| formula | case | functional | remark | result |
|---|---|---|---|---|
| a-HfO<sub>2</sub> with a surface OH coverage of 6.7 per nm² | reaction O-H* + HfCpCl3 → O-HfCl3* + CpH (HfCpCl3 = trichloro(cyclopentadienyl)hafnium) at a full inhibitor layer of butanethiol (bound by BuSH + OH* → C4H9S* + H2O; 3.3 per nm²), less one molecule per cell,, 1.19 nm² slab cell, gas phase at 10 Pa | transition-state theory on rev-vdW-DF2//r²SCAN+rVV10 | not checked against measurements; one patch of a glass that a learned potential made; with estimated vibrations | log10 of the surface reaction rate constant relative to the adsorbed state, k in s⁻¹, T = 250 °C -0.9 |
| TiSi<sub>2</sub>(001) (C54, bare) vs. SiO<sub>2</sub> (amorphous, 4.1 OH/nm²) | initial uptake of bis(ethylbenzene)molybdenum with no inhibitor, at 10 Pa precursor | transition-state theory on optB88-vdW//r²SCAN+rVV10 (no better than guessing on published processes) | r2SCAN+rVV10 missed its lab check on sticking probabilities; first steps on ideal surfaces, not a film's selectivity; one patch of a glass that a learned potential made; the limits are for a further step that takes 1 s or no time; the slab has a lower form; this approach missed its lab check on selectivity; uptake on SiO2 is rough; uptake on TiSi2(001) may be too high | lower-bound estimate of the decadic logarithm of the uptake-rate ratio of TiSi<sub>2</sub>(001) to SiO<sub>2</sub> at 150 °C 0.0; lower-bound estimate of the decadic logarithm of the uptake-rate ratio of TiSi<sub>2</sub>(001) to SiO<sub>2</sub> at 250 °C 2.0; lower-bound estimate of the decadic logarithm of the uptake-rate ratio of TiSi<sub>2</sub>(001) to SiO<sub>2</sub> at 350 °C 2.6; log10 of the TiSi<sub>2</sub>(001)/SiO<sub>2</sub> uptake rate ratio, upper limit, at 150 °C 3.2; log10 of the TiSi<sub>2</sub>(001)/SiO<sub>2</sub> uptake rate ratio, upper limit, at 250 °C 6.3; log10 of the TiSi<sub>2</sub>(001)/SiO<sub>2</sub> uptake rate ratio, upper limit, at 350 °C 8.4 |
| bare TiN(100) | reaction [C2H6N]* + Ru(cymene)(chd) → [C2H6N]Ru(cymene)* + chd (Ru(cymene)(chd) = (1,3-cyclohexadiene)(p-cymene)ruthenium) at a full inhibitor layer of bis(dimethylamino)dimethylsilane (bound by SiMe2(NMe2)2 → SiC4H12N* + C2H6N*; 1.1 per nm²), less one molecule per cell,, 1.78 nm² cell, gas at 10 Pa | transition-state theory on optB88-vdW//r²SCAN+rVV10 | not checked against measurements; from a constrained structure, not a true saddle; its electronic state is in doubt; with estimated vibrations | log10 of the surface reaction rate constant relative to the adsorbed state, k in s⁻¹, T = 250 °C -24.8 |
| a-Si<sub>3</sub>N<sub>4</sub> surface bearing 4.3 NH<sub>2</sub> groups and 4.3 NH groups per nm² | bis(ethylcyclopentadienyl)ruthenium adsorbed on a full inhibitor layer of (3-aminopropyl)triethoxysilane (bound by APTES → SiC9H22NO3* + H*; 1.7 per nm²), less one molecule per cell,, 1.16 nm² supercell | transition-state theory on ωB97M-V//r²SCAN+rVV10 | not checked against measurements; one patch of a glass that a learned potential made; the slab has a lower form; with estimated vibrations | Arrhenius E<sub>a</sub> for molecular desorption at 250 °C 1.27 eV; log10 of the molecular desorption rate constant in s⁻¹ at 150 °C 3.1; log10 of the molecular desorption rate constant in s⁻¹ at 250 °C 6.0; log10 of the molecular desorption rate constant in s⁻¹ at 350 °C 7.9 |
| amorphous Si2N2O with 1.7 NH2, 3.4 OH and 3.4 NH per nm² | reaction O-H* + Ru(dmbd)(CO)3 → O-Ru(CO)3(dmbd·H)* (Ru(dmbd)(CO)3 = tricarbonyl(2,3-dimethylbutadiene)ruthenium), 1.18 nm² cell, gas at 10 Pa | transition-state theory on r²SCAN+rVV10 | this method missed its lab check on sticking probabilities; its edge-sharing tetrahedra may be unusually reactive; one patch of a glass that a learned potential made; the product can fall back, so it assumes a further step that takes 1 s; the slab has a lower form; with estimated vibrations | log10(net TOF / s⁻¹) at 150 °C, without competing reactions -18.5; log10(net TOF / s⁻¹) at 250 °C, without competing reactions -15.3; log10(net TOF / s⁻¹) at 350 °C, without competing reactions -13.1; log10(net TOF / s⁻¹) at 450 °C, without competing reactions -12.4 |
| clean iridium (111) surface | reaction MoF6 → MoF5* + F*, 1.02 nm² supercell | optB88-vdW//r²SCAN+rVV10 | r2SCAN+rVV10 missed its lab check on barriers; a higher saddle may lie on the way; the adsorbed molecule has a nearly broken bond; the saddle may be that of another motion | ΔE‡ (from the adsorbed state) 0.22 eV |
| m-ZrO<sub>2</sub>(-111) hydroxylated with 4.5 bridging OH nm⁻² | reaction O-H* + Mo(cht)(CO)3 → O-Mo(CO)3(cht·H)* (Mo(cht)(CO)3 = tricarbonyl(cycloheptatriene)molybdenum), 1.33 nm² supercell | HSE06-D3(BJ)//r²SCAN+rVV10 | r2SCAN+rVV10 missed its lab check on barriers | E<sub>TS</sub> relative to the separated reactants -0.42 eV; highest barrier measured from an on-path minimum 0.89 eV |
| Ru(0001) surface covered by disordered RuO<sub>2</sub> with 3.8 OH/nm² (Ru native-oxide model) | reaction Ru(EtCp)2 → C14H17Ru* + H* (by C-H scission; Ru(EtCp)2 = bis(ethylcyclopentadienyl)ruthenium) at a full inhibitor layer of bis(dimethylamino)dimethylsilane (bound by SiMe2(NMe2)2 + H* → SiC4H12N* + C2H7N; 1.9 per nm²), 1.57 nm² supercell | rev-vdW-DF2//r²SCAN+rVV10 | not checked against measurements; an unconfirmed saddle; its electronic state is in doubt; one patch of a glass that a learned potential made | E<sub>TS</sub> relative to the separated reactants 2.63 eV; ΔE‡ (from the adsorbed state) 3.30 eV; E<sub>TS</sub>(inhibited) − E<sub>TS</sub>(uninhibited), each at its best site 2.82 eV |
| amorphous MoO3 with 4.1 OH per nm² (a model of molybdenum's native oxide), carrying the product of Ru(chd)(CO)3 → Ru(chd)(CO)2* + CO | reaction Ru(chd)(CO)2* + H2 → Ru(chd)(CO)(H2)* + CO, 1.46 nm² slab cell, gas phase at 10 Pa | transition-state theory on r²SCAN+rVV10 | not checked against measurements; an approximate top, which may be no true saddle; one patch of a glass that a learned potential made; the precursor's own reaction is doubtful; with estimated vibrations | log10(net TOF / s⁻¹) at 150 °C, without competing reactions -14.2; log10(net TOF / s⁻¹) at 250 °C, without competing reactions -11.0; log10(net TOF / s⁻¹) at 350 °C, without competing reactions -8.8; log10(net TOF / s⁻¹) at 450 °C, without competing reactions -7.2 |
| 4H-SiC(0001), with one H on each top Si atom | tricarbonyl(2,3-dimethylbutadiene)ruthenium adsorbed, 0.98 nm² cell | transition-state theory on HSE06-D3(BJ)//r²SCAN+rVV10 | not checked against measurements; on the hexagonally stacked one of this polytype's two terraces | log10 of the molecular desorption rate constant in s⁻¹ at 150 °C 11.9; log10 of the molecular desorption rate constant in s⁻¹ at 250 °C 13.0 |
| Si(100)-(2×1), with one Cl on each dimer atom | reaction Cl* + Si3H8 → H* + SiH(SiH3)2Cl, 1.18 nm² cell | HSE06-D3(BJ)//r²SCAN+rVV10 | not checked against measurements | reaction energy to the adsorbed products, relative to the separated reactants -0.48 eV; net reaction energy with reactants and products at infinite separation 0.06 eV; reaction energy for desorption of the gaseous product 0.54 eV |
| uncovered Cu(111) compared with a NH<sub>2</sub>/NH<sub>3</sub> (3:1)-terminated AlN(0001) surface, one group per top Al atom | initial uptake of dimethylbis(methylcyclopentadienyl)hafnium with no inhibitor, at 10 Pa precursor | transition-state theory on optB88-vdW//r²SCAN+rVV10 (no better than guessing on published processes) | r2SCAN+rVV10 missed its lab check on sticking probabilities; first steps on ideal surfaces, not a film's selectivity; the limits are for a further step that takes 1 s or no time; this approach missed its lab check on selectivity; uptake on AlN is rough; uptake on Cu(111) may be too high | lower bound on the uptake rate on Cu(111) relative to that on AlN at 150 °C, as log10 11.5; lower bound on the uptake rate on Cu(111) relative to that on AlN at 250 °C, as log10 9.6; lower bound on the uptake rate on Cu(111) relative to that on AlN at 350 °C, as log10 8.3; upper bound of log_10(r_Cu(111)/r_AlN), r = uptake rate, at 150 °C 19.6; upper bound of log_10(r_Cu(111)/r_AlN), r = uptake rate, at 250 °C 15.8; upper bound of log_10(r_Cu(111)/r_AlN), r = uptake rate, at 350 °C 13.2 |
| clean molybdenum (110) surface | reaction Mo(CO)6 → Mo(CO)5* + CO* at a full inhibitor layer of hexanethiol (bound by HexSH → C6H13S* + ½ H2; 5.9 per nm²), 1.54 nm² supercell | optB88-vdW//r²SCAN+rVV10 | not checked against measurements; a structure isn't fully relaxed; the inhibitors move aside, over an unknown barrier; the top may be a constrained point on the way into the layer | E<sub>TS</sub> relative to the separated reactants 4.83 eV; E<sub>TS</sub>(inhibited) − E<sub>TS</sub>(uninhibited), each at its best site 9.15 eV |
| clean copper (111) surface | reaction RuCpEt(CO)2 → Ru(C5H5)Et(CO)* + CO* (RuCpEt(CO)2 = dicarbonyl(cyclopentadienyl)(ethyl)ruthenium) at a full inhibitor layer of butanethiol (bound by BuSH → C4H9S* + ½ H2; 6.1 per nm²), less one molecule per cell,, 1.48 nm² slab cell, gas phase at 10 Pa | transition-state theory on optB88-vdW//r²SCAN+rVV10 | not checked against measurements; the product can fall back, so it assumes a further step that takes 1 s; with estimated vibrations | log10(net TOF / s⁻¹) at 150 °C, without competing reactions -40.1; log10(net TOF / s⁻¹) at 250 °C, without competing reactions -35.1; log10(net TOF / s⁻¹) at 350 °C, without competing reactions -31.7 |
| a-SiO<sub>2</sub> with a surface OH coverage of 4.1 per nm² | reaction O-H* + HfCp(NMe2)3 → O-Hf(C5H5)(NMe2)2* + HNMe2 (HfCp(NMe2)3 = (cyclopentadienyl)tris(dimethylamido)hafnium) at a full inhibitor layer of (dimethylamino)dimethyl(octyl)silane (bound by SiMe2(nOct)(NMe2) + H* → SiC10H23* + C2H7N; 2.8 per nm²), 1.45 nm² slab cell, gas phase at 10 Pa | transition-state theory on rev-vdW-DF2//r²SCAN+rVV10 | not checked against measurements; from a constrained structure, not a true saddle; one patch of a glass that a learned potential made; the slab has a lower form; with estimated vibrations | log10 of the surface reaction rate constant relative to the adsorbed state, k in s⁻¹, T = 250 °C -39.3 |
| clean rhodium (111) surface | tricarbonyl(trimethylenemethane)ruthenium adsorbed on a full inhibitor layer of (dimethylamino)trimethylsilane (bound by SiMe3(NMe2) → SiC5H14N* + ½ H2; 2.0 per nm²), 0.99 nm² slab cell, gas phase at 10 Pa | transition-state theory on r²SCAN+rVV10 | not checked against measurements; r2SCAN+rVV10's magnetism here may be an artefact; with estimated vibrations | log₁₀ of the equilibrium fractional surface coverage of the undissociated molecule at 250 °C, reactions excluded -6.8 |